{"compound": "monoclinic Bi4O5I2", "space_group": "P21", "method": "r2SCAN shifted to the HSE06 gap + SOC", "refractive index at long wavelengths": 2.48, "electronic permittivity": 6.16, "refractive index at 589 nm": 2.68, "birefringence at long wavelengths": 0.072, "birefringence at 589 nm": 0.096, "onset of direct absorption at 1 per μm [eV]": 2.71}
{"compound": "monoclinic C10H6N2O6Re2", "space_group": "P21/m", "method": "r2SCAN+rVV10 shifted to the HSE06 gap", "refractive index at long wavelengths": 2.04, "electronic permittivity": 4.15, "refractive index at 589 nm": 2.17, "birefringence at long wavelengths": 0.255, "birefringence at 589 nm": 0.376, "Abbe number": 7.5}